First-principles data

| compound | symmetry | system | theory | lattice constant a [Å] | lattice constant c [Å] | density [g/cm³] | mean distance to the nearest neighbour [Å] | shortest distance from Al to its first shell of neighbours [Å] | longest distance from Al to its first shell of neighbours [Å] |
|---|---|---|---|---|---|---|---|---|---|
| ordered AlAs<sub>0.5</sub>Sb<sub>0.5</sub> | P3m1, #156 | +1% [0001] uniaxial strain | DFT (PBE) | 4.208 | 7.020 | 3.866 | 2.552 | 2.510 | 2.709 |